Within MACE-MPA-0 (machine-learned potential), Cs2WO4 in I-42m, tetragonal (remark: without LO-TO splitting) is found to have a highest zone-center phonon of 839 cm⁻¹. Ag3Pt in I4/mmm, tetragonal was studied in PBEsol (remark: without LO-TO splitting), where its highest zone-center phonon equals 190 cm⁻¹. AuAsTe4 in C2/m, monoclinic was studied in r2SCAN (remark: without LO-TO splitting), where its highest zone-center phonon equals 151 cm⁻¹. Within SOGGA, In3BAs3Sb in Pm, monoclinic (remark: without LO-TO splitting) is found to have a highest zone-center phonon of 518 cm⁻¹. MgZr3N in Pmmm, orthorhombic (at a pressure of 4 GPa) was studied in MACE-MPA-0 (machine-learned potential) (remark: without LO-TO splitting), where its highest zone-center phonon equals 476 cm⁻¹. Mo3Cr in Immm, orthorhombic was studied in r2SCAN (remark: without LO-TO splitting), where its highest zone-center phonon equals 285 cm⁻¹. Sn7Si5C2 in R3m, rhombohedral was studied in PBEsol (remark: without LO-TO splitting), where its highest zone-center phonon equals 557 cm⁻¹. Within HSE03+SOC, K5AuO2Se in P4/mmm (remark: without LO-TO splitting) is found to have a highest zone-center phonon of 611 cm⁻¹. GaAl4As5 in Imm2, orthorhombic was studied in r2SCAN (remark: without LO-TO splitting), where its highest zone-center phonon equals 370 cm⁻¹. Ti3MoC4 in R-3m, rhombohedral was studied in HSE06 (remark: without LO-TO splitting), where its highest zone-center phonon equals 762 cm⁻¹. Within PBEsol, Sr2PdAg in P4/mmm, tetragonal (remark: without LO-TO splitting) is found to have a highest zone-center phonon of 145 cm⁻¹. Within r2SCAN, Heusler FeCo2Ge in Fm-3m (+2.4% uniaxial strain along [110]) (remark: without LO-TO splitting) is found to have a highest zone-center phonon of 260 cm⁻¹.